First-principles data

## tetragonal Sr2OTe [P4/nmm], P atom occupying a Te lattice site, 1/8 substitution
HSE results
remark: doubtful: differences from other cells or methods may come from unequal k-meshes, smearings or other settings
maximum atom-resolved spin moment: 0.310 Bohr magnetons

## (100)-oriented tetragonal CaGa2SiN4 surface [I-42m], 7.4 Å thick
GGA-PBEsol results
computed Eg (direct): 0.171 eV

## (010)-oriented monoclinic Ca2SiO4 surface [C2/c], 11.0 Å thick
r²SCAN results
E_vac − E_VBM: 6.70 eV

## (001)-oriented monoclinic ZrTiN surface [C2/m], 14.8 Å thick
r2SCAN+SOC results
remark: doubtful: it includes the strain energy of another functional's geometry
γ_surf: 1.84 J/m²

## monoclinic SrV2O6 [C2/m]
WC results
directional harmonic mean hole mass ⟨1/mh*⟩⁻¹: 1.567 mₑ

## (010)-oriented orthorhombic Pt6Cu5Al surface [Cmmm], 17.6 Å thick
r2SCAN+SOC results
remark: doubtful: it includes the strain energy of another functional's geometry
γ_surf: 1.99 J/m²

## Sc3InAl3N7 [Cm], Mg substituting for Sc (site 3 of 3), 1 in 9
r²SCAN results
a-axis length: 9.590 Å
length of lattice vector b: 4.405 Å
c lattice constant: 6.850 Å
average distance from the dopant site to its 6 nearest neighbors: 2.241 Å
relative change in volume per atom: -0.554 %

## TiMo2NbS8 [Imm2], neutral Mo vacancy, 24-atom cell, from the pure elements
HSE06+D3(BJ) results
remark: doubtful: it includes the strain energy of another functional's geometry
E_f: 6.81 eV

## tetragonal Ta4WMn5 [P4/mmm]
r²SCAN results
atomic volume: 13.9 Å3/atom

## KLi2AsBr6 [R-3], (11-20) surface, 13.4 Å film
PBEsol+D3 results
E_vac − E_VBM: 6.58 eV

## rhombohedral Bi2LaAlO6 [R3]
GGA-PBEsol results
E_mix (ref. BiAlO3 and BiLaO3, both R3c): 106.6 meV per atom

## Sc2Pt2Ga3Al [Cm]
SevenNet-0 (machine-learned potential) results
remark: without LO-TO splitting
maximum zone-center phonon frequency (no LO-TO splitting): 296 1/cm